{"formula": "K3Tl2Br5", "sg": "No. 139", "xc": "MACE-MPA-0 (machine-learned potential)", "shear modulus (Hill average) [GPa]": 5.70, "Young's modulus (Hill average) [GPa]": 15.18, "elastic constant C11 [GPa]": 22.50, "elastic constant C12 [GPa]": 16.14, "elastic constant C13 [GPa]": 6.04, "elastic constant C33 [GPa]": 33.63}
{"formula": "LiSbO3", "sg": "No. 167", "xc": "r²SCAN", "shear modulus (Hill average) [GPa]": 111.0, "Young's modulus (Hill average) [GPa]": 272.4, "elastic constant C11 [GPa]": 311.3, "elastic constant C12 [GPa]": 83.01, "elastic constant C13 [GPa]": 106.5}
{"formula": "Cu2SnTe3", "sg": "Cmc21", "xc": "PET-MAD-S 1.6 (machine-learned potential)", "shear modulus (Hill average) [GPa]": 18.61, "Young's modulus (Hill average) [GPa]": 49.57, "Poisson's ratio (Hill average)": 0.332, "longitudinal speed of sound in a polycrystal [km/s]": 3.501, "transverse speed of sound in a polycrystal [km/s]": 1.756, "elastic Debye temperature [K]": 191.2}
{"formula": "RbRhS2", "sg": "R3m", "case": "on the lattice of CsRhS2", "xc": "GGA-PBEsol", "shear modulus (Hill average) [GPa]": 31.17, "Young's modulus (Hill average) [GPa]": 78.49, "elastic constant C11 [GPa]": 121.2, "elastic constant C12 [GPa]": 39.40, "elastic constant C13 [GPa]": 25.08}
{"formula": "SrGa2PtO6", "sg": "No. 148", "xc": "MACE-MPA-0 (machine-learned potential)", "shear modulus (Hill average) [GPa]": 45.38, "Young's modulus (Hill average) [GPa]": 118.4, "elastic constant C11 [GPa]": 230.1, "elastic constant C12 [GPa]": 93.19, "elastic constant C13 [GPa]": 43.90, "elastic constant C33 [GPa]": 135.5}
{"formula": "Sr2RhCoN", "sg": "No. 123", "xc": "MACE-MPA-0 (machine-learned potential)", "shear modulus (Hill average) [GPa]": 26.42, "Young's modulus (Hill average) [GPa]": 68.52, "elastic constant C11 [GPa]": 93.86, "elastic constant C12 [GPa]": 6.20, "elastic constant C13 [GPa]": 38.24, "elastic constant C33 [GPa]": 214.6}
{"formula": "LaCr2AlO6", "sg": "No. 146", "xc": "HSE06", "remark": "not the ground state", "shear modulus (Hill average) [GPa]": 100.6, "Young's modulus (Hill average) [GPa]": 258.2, "elastic constant C11 [GPa]": 351.7, "elastic constant C12 [GPa]": 144.0, "elastic constant C13 [GPa]": 123.0, "elastic constant C33 [GPa]": 312.1}
{"formula": "Cr3Pd", "sg": "No. 223", "case": "with the lattice vectors of V3Pd", "xc": "PET-OMat-S (machine-learned potential)", "shear modulus (Hill average) [GPa]": 49.66, "Young's modulus (Hill average) [GPa]": 130.5, "elastic constant C11 [GPa]": 240.8, "elastic constant C12 [GPa]": 54.64, "elastic constant C44 [GPa]": 31.70, "Poisson's ratio (Hill average)": 0.314}
{"formula": "Y6IrO12", "sg": "R-3", "xc": "MACE-MPA-0 (machine-learned potential)", "shear modulus (Hill average) [GPa]": 60.52, "Young's modulus (Hill average) [GPa]": 158.9, "elastic constant C11 [GPa]": 218.2, "elastic constant C12 [GPa]": 113.8, "elastic constant C13 [GPa]": 93.27, "elastic constant C33 [GPa]": 235.8}
{"formula": "LaScH2ClI3", "sg": "No. 156", "xc": "MACE-MPA-0+D3(BJ) (machine-learned potential)", "shear modulus (Hill average) [GPa]": 17.86, "Young's modulus (Hill average) [GPa]": 44.26, "elastic constant C11 [GPa]": 68.55, "elastic constant C12 [GPa]": 26.89, "elastic constant C13 [GPa]": 6.69, "elastic constant C33 [GPa]": 47.18}
{"formula": "TaMo6", "sg": "No. 139", "xc": "PET-MAD-S 1.6 (machine-learned potential)", "shear modulus (Hill average) [GPa]": 100.3, "Young's modulus (Hill average) [GPa]": 253.2, "elastic constant C11 [GPa]": 321.6, "elastic constant C12 [GPa]": 105.5, "elastic constant C13 [GPa]": 105.3, "elastic constant C33 [GPa]": 318.5}
{"formula": "Cu2ZnGeTe4", "sg": "No. 39", "xc": "SevenNet-l3i5 (machine-learned potential)", "shear modulus (Hill average) [GPa]": 15.38, "Young's modulus (Hill average) [GPa]": 41.45, "highest zone-centre vibration of the computed cell [cm⁻¹]": 208.2, "energy relative to the I-4 order [meV/atom]": 34.77, "Poisson's ratio (Hill average)": 0.347, "longitudinal speed of sound in a polycrystal [km/s]": 3.398}
{"formula": "TaRhNi4", "sg": "No. 216", "xc": "PET-OMat-S (machine-learned potential)", "shear modulus (Hill average) [GPa]": 111.8, "Young's modulus (Hill average) [GPa]": 289.7, "elastic constant C11 [GPa]": 378.5, "elastic constant C12 [GPa]": 164.2, "elastic constant C44 [GPa]": 115.1, "Poisson's ratio (Hill average)": 0.295}
{"formula": "Pb5SSe3Te", "sg": "No. 160", "xc": "PET-OMat-S (machine-learned potential)", "shear modulus (Hill average) [GPa]": 22.15, "Young's modulus (Hill average) [GPa]": 56.73, "elastic constant C11 [GPa]": 70.97, "elastic constant C12 [GPa]": 24.19, "elastic constant C13 [GPa]": 34.38, "elastic constant C33 [GPa]": 59.78}
{"formula": "Ca2Bi2O7", "sg": "No. 12", "xc": "SevenNet-0 (machine-learned potential)", "shear modulus (Hill average) [GPa]": 16.52, "Young's modulus (Hill average) [GPa]": 45.56, "Poisson's ratio (Hill average)": 0.379, "longitudinal speed of sound in a polycrystal [km/s]": 4.101, "transverse speed of sound in a polycrystal [km/s]": 1.811, "elastic Debye temperature [K]": 231.0}
{"formula": "In4B3P6Sb", "sg": "R3m", "xc": "r²SCAN", "shear modulus (Hill average) [GPa]": 40.85, "Young's modulus (Hill average) [GPa]": 104.9, "elastic constant C11 [GPa]": 121.8, "elastic constant C12 [GPa]": 54.91, "elastic constant C13 [GPa]": 45.55, "elastic constant C33 [GPa]": 207.7}
{"formula": "Ru5CuGa4", "sg": "No. 123", "xc": "PET-OMat-S (machine-learned potential)", "shear modulus (Hill average) [GPa]": 80.68, "Young's modulus (Hill average) [GPa]": 212.8, "elastic constant C11 [GPa]": 267.1, "elastic constant C12 [GPa]": 161.3, "elastic constant C13 [GPa]": 159.2, "elastic constant C33 [GPa]": 265.9}
{"formula": "Ru4PdGa5", "sg": "No. 123", "xc": "PET-MAD-S 1.6 (machine-learned potential)", "shear modulus (Hill average) [GPa]": 77.00, "Young's modulus (Hill average) [GPa]": 201.8, "elastic constant C11 [GPa]": 269.2, "elastic constant C12 [GPa]": 141.6, "elastic constant C13 [GPa]": 121.8, "elastic constant C33 [GPa]": 285.2}
{"formula": "InAlTe2", "sg": "No. 62", "xc": "GGA-PBEsol", "shear modulus (Hill average) [GPa]": 11.53, "Young's modulus (Hill average) [GPa]": 29.05, "energy relative to the I4/mcm structure [meV/atom]": 73.53, "Poisson's ratio (Hill average)": 0.260, "longitudinal speed of sound in a polycrystal [km/s]": 2.558, "transverse speed of sound in a polycrystal [km/s]": 1.457}
{"formula": "Fe2Co5", "sg": "Immm", "xc": "MACE-MPA-0 (machine-learned potential)", "shear modulus (Hill average) [GPa]": 47.05, "Young's modulus (Hill average) [GPa]": 128.0, "Poisson's ratio (Hill average)": 0.360, "longitudinal speed of sound in a polycrystal [km/s]": 5.034, "transverse speed of sound in a polycrystal [km/s]": 2.351, "elastic Debye temperature [K]": 350.9}
{"formula": "BaSrCuO2F2", "sg": "No. 63", "xc": "SevenNet-0 (machine-learned potential)", "shear modulus (Hill average) [GPa]": 36.43, "Young's modulus (Hill average) [GPa]": 95.24, "Poisson's ratio (Hill average)": 0.307, "longitudinal speed of sound in a polycrystal [km/s]": 4.993, "transverse speed of sound in a polycrystal [km/s]": 2.634, "elastic Debye temperature [K]": 346.5}
{"formula": "LaTiNbO6", "sg": "P-31c", "xc": "r²SCAN", "shear modulus (Hill average) [GPa]": 55.79, "Young's modulus (Hill average) [GPa]": 148.7, "elastic constant C11 [GPa]": 279.6, "elastic constant C12 [GPa]": 141.2, "elastic constant C13 [GPa]": 96.09}
{"formula": "Fe2AlSe2", "sg": "I4/mmm", "xc": "PET-OMat-S (machine-learned potential)", "shear modulus (Hill average) [GPa]": 15.89, "Young's modulus (Hill average) [GPa]": 42.59, "elastic constant C11 [GPa]": 75.27, "elastic constant C12 [GPa]": 45.23, "elastic constant C13 [GPa]": 23.66, "elastic constant C33 [GPa]": 68.03}
{"formula": "Rb4ZrTiAs4", "sg": "No. 23", "case": "with the lattice vectors of Rb4ZrTiSb4", "xc": "GGA-PBEsol", "shear modulus (Hill average) [GPa]": 5.69, "Young's modulus (Hill average) [GPa]": 12.51, "Poisson's ratio (Hill average)": 0.100, "longitudinal speed of sound in a polycrystal [km/s]": 2.006, "transverse speed of sound in a polycrystal [km/s]": 1.338}